r2SCAN run on ordered NaLiMg₀.₅Zn₀.₅Te₂ (space group Cm) finished: hole effective mass mh* harmonically averaged over directions = 0.581 m_0
RPA@r2SCAN run on BeCdO₂ (space group I4̄2d) finished: formation enthalpy = -2.05 eV per atom
DD-RSH-CAM run on Sr₂AlNbO₆ (space group Fm3̄m), uniaxial strain ∥ [111]: +3.6% finished: computed minimum direct band gap = 5.765 eV
PBEsol run on CaGaSn (space group P6₃/mmc) finished: average volume per atom = 24.8 Å^3/atom
LDA run on NaCl-type SnTe, uniaxial strain ∥ [111]: +1.5% finished: spectral reflectance at 589 nm = 74.48 %, n at 589 nm = 3.166, imaginary refractive index (589 nm) = 5.681, n at 193 nm = 1.493, imaginary refractive index (193 nm) = 2.085 [expt.: unstrained SnTe (Fm-3m): refractive index = 6.5]
PBEsol run on Cs₂SiH₆ (space group Fm3̄m) finished: formation enthalpy = -0.26 eV per atom
PBEsol run on V₁₀CuAu (space group C2/m), sheared by +4.5% between the [010] and [100] axes finished: electronic density of states near the Fermi level (within about 0.4 eV) = 1.075 states/eV per atom, energy difference ΔE with respect to the unstrained lattice = 6.149 meV/atom, τ = 3.302 GPa
PET-MAD-S 1.6 (machine-learned potential) run on Cd₄Sb₂S (space group I4/mmm) finished: lowest ω_opt(Γ) (< 0 if imaginary) = -54.83 cm-1
PET-MAD-S 1.6+D3(BJ) (machine-learned potential) run on ordered In₂S₂Te₀.₅Se₀.₅ (space group Cm) finished: bulk modulus B0 = 35 GPa
r2SCAN run on TaZrSe₂ (space group P6₃/mmc) finished: computed VBM–CBM gap = 0.00 eV
r2SCAN run on Pt₂Cu₃Au₃ (space group Pm), Pm chemical order, 33% hetero-pairs finished: spectral reflectance at 589 nm = 67.23 %, n at 589 nm = 1.825, imaginary refractive index (589 nm) = 3.781, imaginary refractive index (193 nm) = 1.587
r2SCAN run on monoclinic Ba₂BiTaO₆, uniaxial strain ∥ [001]: -0.75% finished: average volume per atom = 15.8 Å^3/atom